Calculated properties

3C-SiC [F-43m], interstitial Ti atom, 1E20 defects/cc, defect charge +4, free-carrier scattering off; r2SCAN + T-matrix and Boltzmann transport (remark: this method missed its lab check on dopants that give free carriers; the defect's scattering is probably a little low; may not be converged in the phonon mesh); κph at T = 200 K: 341 W m⁻¹ K⁻¹; κph at T = 400 K: 174 W m⁻¹ K⁻¹; κph at T = 600 K: 122 W m⁻¹ K⁻¹